DFT results

Q: What does Boltzmann equation in r2SCAN give for the copper cadmium aluminum sulfide CuCd2AlS4 (space group No. 82)?
A: The relative coherence contribution to the lattice thermal conductivity at room temperature (BTE, r2SCAN) is 1.89 %, the κL,max/κL,min at room temperature (r2SCAN, BTE) is 1.14, the minimum principal component of κph(300 K) from the BTE at the r²SCAN level is 4.96 W/(m K), the average frequency-normalised phonon linewidth at room temperature (Boltzmann transport, r2SCAN) is 2.81 % and the κl,avg (300 K, phonon BTE, r2SCAN) is 5.41 W/(m K).

Task: estimate the r2SCAN, from the Fermi surface result for D022 VAl3.
Answer: mean free-carrier plasma frequency ωpl 1.19 eV

Q: What does r2SCAN+U+rVV10 with independent particles and r2SCAN+U+rVV10's gap, at long wavelengths give for BaCoTeO6 (space group No. 149) (gap: own, wavelength: 589, thickness: 500)?
A: The index of refraction n(λ → ∞) at the independent-particle level is 2.24 and the static birefringence Δn (IPA) is 0.202.

Q: What does HSE06 hybrid DFT give for Zn2SnGeN4 (space group I-4)?
A: The calculated E_gap is 2.03 eV.

Q: What does HSE06 hybrid DFT give for Ca2SiO4 (space group No. 227)?
A: The enthalpy of formation is -2.92 eV/atom.
Measurements on Ca2SiO4 (β (larnite), P21/c) find a formation enthalpy of -2255 kJ/mol (298.15 K).

Q: What does r2SCAN meta-GGA give for the praseodymium palladium arsenide Pr2PdAs2 (space group No. 194)?
A: The phonon-limited resistivity at room temperature along the most conductive direction (r2SCAN) is 72.30 μΩ cm.

Task: estimate the r2SCAN meta-GGA result for the gallium tin oxide GaSnO3 (space group No. 162).
Answer: optical dielectric constant calculated with r2SCAN 4.14

Q: What does r2SCAN meta-GGA give for Cr4SiS8 (space group No. 216)?
A: The bulk modulus B0 is 69 GPa.

Q: What does r2SCAN meta-GGA give for Zn4O3Se (space group I-42m)?
A: The calculated E_gap is 0.99 eV.

Task: estimate the r2SCAN meta-GGA result for K4P2O7 (space group No. 194).
Answer: average volume per atom 17.3 A^3/atom

Q: What does phonons alone in r2SCAN, at 300 K give for the calcium nickel germanide CaNiGe2 (space group No. 63)?
A: The electron MFP at room temperature from r²SCAN is 6.5 nm.

Q: What does r2SCAN meta-GGA give for brownmillerite-type Ca2Al2O5?
A: The net magnetic moment μ is 0.00 μ_B/atom.